Simulation summary

[DFT-PBE] MnCuAl4 (space group I422), neutral Cu vacancy, 24 atoms per supercell, pure elements as reference: defect formation energy = 0.9 eV